| formula | case | functional | result |
|---|---|---|---|
| Zn- and Mo-codoped o-ZrO₂ (Pca2₁), Zn at 3.12% and Mo at 3.12% of the cation sublattice | zero stress, one Zr₃₀ZnMoO₆₄ special quasirandom structure (SQS) | r2SCAN+rVV10 | average Z*_Born(Zn) 2.67 e; average Z*_Born(Zr) 5.39 e; average Z*_Born(Mo) 6.52 e; average Z*_Born(O) -2.67 e |
| wurtzite ZnO containing 25 at.% cadmium relative to total cations | (0001) film, +3% biaxial strain, one Zn₃₆Cd₁₂O₄₈ SQS | r2SCAN+rVV10 | mean Z*_⊥(Zn), perpendicular to c 2.18 e; mean Born effective charge of zinc parallel to the c axis 2.13 e; mean Z*_⊥(Cd), perpendicular to c 2.24 e; mean Born effective charge of cadmium parallel to the c axis 2.28 e; mean Z*_⊥(O), perpendicular to c -2.20 e; mean Born effective charge of oxygen parallel to the c axis -2.17 e |
| wurtzite ZnO containing 25 at.% beryllium relative to total cations | (0001) film, +2% biaxial strain, one Zn₃₆Be₁₂O₄₈ SQS | r2SCAN+rVV10 | mean Z*_⊥(Zn), perpendicular to c 2.06 e; mean Born effective charge of zinc parallel to the c axis 2.12 e; mean Z*_⊥(Be), perpendicular to c 1.96 e; mean Born effective charge of beryllium parallel to the c axis 1.95 e; mean Z*_⊥(O), perpendicular to c -2.03 e; mean Born effective charge of oxygen parallel to the c axis -2.07 e |
| wurtzite ZnO containing 4.17 at.% magnesium relative to total cations | zero stress, one Zn₄₆Mg₂O₄₈ special quasirandom structure (SQS) | r2SCAN+rVV10 | mean Z*_⊥(Zn), perpendicular to c 2.08 e; mean Born effective charge of zinc parallel to the c axis 2.13 e; mean Z*_⊥(Mg), perpendicular to c 1.91 e; mean Born effective charge of magnesium parallel to the c axis 2.00 e; mean Z*_⊥(O), perpendicular to c -2.07 e; mean Born effective charge of oxygen parallel to the c axis -2.12 e |
| wurtzite Zn0.67Mg0.33O with Li on 8.33% of the cation sites and compensating vacancies on 4.17% of the O sites | stress-free, one quasi-random Zn28Mg16Li4O46 cell | r2SCAN+rVV10 | mean Z*_⊥(Zn), perpendicular to c 1.96 e; mean Born effective charge of zinc parallel to the c axis 2.03 e; mean Z*_⊥(Mg), perpendicular to c 1.87 e; mean Born effective charge of magnesium parallel to the c axis 1.91 e; mean Z*_⊥(Li), perpendicular to c 0.99 e; mean Born effective charge of lithium parallel to the c axis 1.03 e |
| B4 ZnO with 2.08 uncompensated O vacancies per 100 O sites | fully relaxed Zn₄₈O₄₇ supercell | r2SCAN+rVV10 | mean Z*_⊥(Zn), perpendicular to c 2.07 e; mean Born effective charge of zinc parallel to the c axis 2.12 e; mean Z*_⊥(O), perpendicular to c -2.11 e; mean Born effective charge of oxygen parallel to the c axis -2.17 e |
| Zn-doped m-Hf₀.₅Zr₀.₅O₂ (P21/c), 3.12 cat% Zn, with 1.56% compensating O vacancies | epitaxial constraint: polar phase (001), biaxial strain 0%, orientation of lowest energy for this phase, 1 SQS, Zr₁₆Hf₁₅ZnO₆₃ | r2SCAN+rVV10 | average Z*_Born(Zn) 2.45 e; average Z*_Born(Hf) 5.16 e; average Z*_Born(Zr) 5.23 e; average Z*_Born(O) -2.60 e |